When trigonal CaAl$_2$C$_2$ in P$\bar{3}$m1, trigonal is calculated with rSCAN, the electron effective mass is 0.38 m_0.
We ran LDA on cubic LiBC$_4$As$_4$ in P$\bar{4}$3m, cubic and found that its electron effective mass is 6.24 m_0.
We ran PBEsol on SrH2PbO2Cl2 in Cm and found that its electron effective mass is 0.74 m_0.
When monoclinic Ca$_2$Hf$_3$O$_8$ in C2/m, monoclinic is calculated with r²SCAN+D3(BJ), the electron effective mass is 0.97 m_0.